First-principles data

[r²SCAN+rVV10] monoclinic TlBSe3 (space group Cc, no. 9): magnetic moment per atom = 0.00 μB per atom
[r²SCAN+rVV10] Ca2Si2I (space group R-3m): magnetic moment per atom = 0.00 μB per atom
[DFT (r2SCAN)] tetragonal Mo9Al2Si (space group P42/mmc, no. 131): reflectance at a wavelength of 58.4 nm from time-dependent density functional theory = 27.5 %, reflectance at a wavelength of 30.4 nm from time-dependent density functional theory = 3.31 %, absorption length at 58.4 nm (TDDFT) = 8.6 nm, absorption length at 30.4 nm (TDDFT) = 6.4 nm
[DFT (r2SCAN)] trigonal SrCd2As2 (space group P-3m1, no. 164), temperature: 300, grain: 50: phonon thermal conductivity κ_ph in the direction where it is highest, from the Boltzmann equation with r2SCAN at room temperature = 3.14 W m⁻¹ K⁻¹, isotopically pure average lattice thermal conductivity at room temperature (r2SCAN, BTE) = 2.91 W m⁻¹ K⁻¹, r2SCAN BTE 4ph share of heat-carrying phonon scattering at room temperature = 7 %, r2SCAN BTE mean free path Λ_50 at 50% thermal conductivity accumulation at room temperature = 44.1 nm, lattice thermal conductivity κ_a at room temperature from r2SCAN BTE calculations = 3.14 W m⁻¹ K⁻¹, r2SCAN lattice thermal conductivity κ_L in the b direction at room temperature from the phonon Boltzmann equation = 3.14 W m⁻¹ K⁻¹